Simulation summary

According to r2SCAN + transition-state theory, interstitial hydrogen in low-density amorphous InGaZnO₄ (5.53 g/cm³) (sample #4, 168 atoms) (remark: a learned potential made the glass; the activation energy is too high, to judge by measurements; corrected for the glass's own relaxation) has a log10(D [cm²/s]) (q = +1, T = 100 °C) of -19.5, a log10(D [cm²/s]) (q = +1, T = 200 °C) of -15.7, a log10(D [cm²/s]) (q = +1, T = 300 °C) of -13.3 and a log10(D [cm²/s]) (q = +1, T = 400 °C) of -11.5.
At the rev-vdW-DF2 level, the band of the skeletal bend at CH bonded to two C and Hf (mixed with the skeletal bend at Hf bonded to five C, two N and O; bend of CH bonded to two C and Hf; the higher in wavenumber of 2 such; 2 modes per cell) at the reacting site before the step O-H* + O-Hf(C5H5)(NMe2)2* → (O)2Hf(C5H5)(NMe2)* + HNMe2 (earlier: HfCp(NMe2)3 binds at O-H and loses NMe2 as HNMe2) on amorphous SiO2 with 4.1 OH per nm² (1.5 nm² cell) (remark: not checked against measurements; one small patch, and a learned potential made the glass) shows a per-cell infrared absorption intensity for light polarized normal to the surface of 0.0 km/mol.